According to r2SCAN+DMFT at 600 K, paramagnetic, Ba3 Mo2 Nb2 O12 (space group Fdd2, #43) (double counting: following, bands: r2scan, kelvin: 600) has a DMFT spectral gap in the paramagnetic state of 0.0 eV. At the r2SCAN+U level, Ga1 O3 Ti1 (space group C2/m, #12) shows a net spin moment of 0.00 μ_B/atom. According to r2SCAN+U, α-Fe2O3 (space group R-3c) has a ΔHf of -1.70 eV per atom. Experiment gives it a formation enthalpy of -1.711 eV/atom (298 K). According to r²SCAN, O4 Ta1 Tc1 (space group I4_1md, #109) has a net spin moment of 0.00 μ_B/atom. At the r²SCAN level, B1 Ti3 (space group Pmn2_1, #31) shows a ΔHf of -0.43 eV per atom. At the r²SCAN level, Al1 N1 Ti1 (space group P3m1, #156) shows a volumetric mass density of 3.89 g/cm³, a decomposition energy (negative if stable) of 155 meV per atom, an atomization energy per atom of 5.61 eV per atom and a density of states at the Fermi level of 0.40 per eV per atom. According to r²SCAN, Ir3 Pt3 Zr2 (space group P4mm, #99) has a mean atomic volume of 15.8 Å3/atom. According to r2SCAN+DMFT at 600 K with a fixed double counting, paramagnetic, Al1 Mn4 Ti4 (space group R-3, #148) (double counting: fixed, bands: r2scan, kelvin: 600) has a DMFT spectral gap in the paramagnetic state of 0.0 eV, a largest long-lived local moment along one axis in paramagnetic DMFT of 0.99 μ_B and a largest instantaneous local magnetic moment along one axis from DMFT of 2.12 μ_B. According to r²SCAN, Al1 Fe4 Ge1 O8 (space group R3, #146) has a volumetric mass density of 5.20 g/cm³, a decomposition energy (negative if stable) of 48 meV per atom and an atomization energy per atom of 5.36 eV per atom. At the r²SCAN level, Ba1 S6 Sb2 Sn1 (space group C2/c, #15) shows a theoretical smallest valence-to-conduction band separation at the same k-point of 1.15 eV. At the r²SCAN level, B4 Ga2 Mo3 (space group Pmmm, #47) shows a mean atomic volume of 11.7 Å3/atom. According to r²SCAN, Mn1 O1 S3 Sr2 (space group P1, #1) has a ΔHf of -2.01 eV per atom. According to r²SCAN, In2 Sn5 V3 (space group C2/m, #12) has a mean atomic volume of 24.0 Å3/atom. At the r2SCAN+U level, In2 Ni1 O4 (space group Imma, #74) shows a ΔHf of -1.69 eV per atom. According to r2SCAN+rVV10, Co2FeRuS5 (space group C2/m) has a ΔHf of -0.44 eV per atom. At the r²SCAN level, In2 N4 Zn3 (space group P4_2/nmc, #137) shows a volumetric mass density of 6.62 g/cm³, a decomposition energy (negative if stable) of 9 meV per atom, an atomization energy per atom of 3.20 eV per atom and a density of states at the Fermi level of 0.00 per eV per atom. According to r²SCAN, Al2 Ge2 Mg1 Mn3 (space group P-4m2, #115) has a mean atomic volume of 15.2 Å3/atom. At the r²SCAN level, the (103) surface of YFe2Ge2 (space group I4/mmm) shows a surface energy per unit area of 1.23 J m⁻². According to r²SCAN, La3Zr5Ta2 (space group P21/m) has a volumetric mass density of 7.70 g/cm³, a decomposition energy (negative if stable) of 45 meV per atom, an atomization energy per atom of 5.57 eV per atom and a density of states at the Fermi level of 1.00 per eV per atom. According to r2SCAN+rVV10, HfTiSe3 (space group P-31m) has a ΔHf of -1.43 eV per atom. According to r2SCAN+rVV10, zinc arsenate (space group Cmce, #64) has a ΔHf of -1.57 eV per atom. At the HSE level, O3 Pb1 Re1 (space group Imma, #74) shows a theoretical energy band gap of 1.72 eV. According to r²SCAN, Ba3Ni3As4 (space group Imm2) has a volumetric mass density of 6.22 g/cm³, a decomposition energy (negative if stable) of 132 meV per atom, an atomization energy per atom of 3.93 eV per atom and a density of states at the Fermi level of 0.74 per eV per atom. According to HSE, B3 N8 P3 (space group P-1, #2) (non-spin-polarized) has a theoretical energy band gap of 5.33 eV. According to PET-OMat, harmonic, on a structure that the potential relaxed and DFT didn't, O5 Ru1 Sr3 (space group P4/mbm, #127) has a frequency of the softest zone-centre optic mode with a machine-learning interatomic potential (negative when imaginary) of 84 1/cm, a highest Γ-point phonon frequency without LO-TO splitting (machine-learning potential) of 696 1/cm, a phonon ω_min over cell-doubling q (ML potential, < 0 if imaginary) of 52 1/cm, a frequency of the most unstable phonon mode with a machine-learned interatomic potential (negative, or 0 if all modes are stable) of 0 1/cm, a highest phonon frequency from a machine-learned interatomic potential of 696 1/cm and a mean phonon frequency ⟨ω⟩ (MLIP) of 260 1/cm. According to r²SCAN, KGe3N3 (space group C2/m) has a net spin moment of 0.00 μ_B/atom. At the r2SCAN+U level, Cu3 Fe8 Ge1 O16 (space group P-4m2, #115) shows an incompressibility of 162 GPa. At the r2SCAN+DMFT at 600 K with J = 0.28 eV and a fixed double counting, paramagnetic level, titanium monotelluride (space group P6_3/mmc, #194) (j: 0.28, double counting: fixed, bands: r2scan, kelvin: 600) shows a DMFT spectral gap in the paramagnetic state of 0.0 eV, a largest long-lived local moment along one axis in paramagnetic DMFT of 0.48 μ_B and a largest instantaneous local magnetic moment along one axis from DMFT of 1.62 μ_B. At the r2SCAN+rVV10 fit to orders level, Cl1 S1 V1 (space group P2_1/m, #11) shows a θCW (fit to energies of magnetic configurations) of 1024 K and a MFA critical temperature from a fit to different magnetic orderings of 1027 K. At the r²SCAN level, rubidium metaphosphate (space group P2_1/c, #14) shows an incompressibility of 29 GPa. According to r2SCAN+rVV10, Ag1 Au5 Se3 (space group P2_1/m, #11) has a volumetric mass density of 11.50 g/cm³, a decomposition energy (negative if stable) of 37 meV per atom, an atomization energy per atom of 3.42 eV per atom and a density of states at the Fermi level of 0.13 per eV per atom. According to r2SCAN+U, MgGe2VO6 (space group R-3) has a net spin moment of 0.00 μ_B/atom.